Computed values

crystal & symmetry & method & result \\
\hline
Mn6Cu2CO & P4/mmm & GGA-PBE & density of states within about 0.2 eV of the Fermi level 0.658 states/eV per atom; spin polarisation near the Fermi level -11.54 %; largest spin moment on one atom 3.145 μB \\
hexagonal BiCd3NAs2 & P-6m2 & r²SCAN & density of states within about 0.2 eV of the Fermi level 0.164 states/eV per atom \\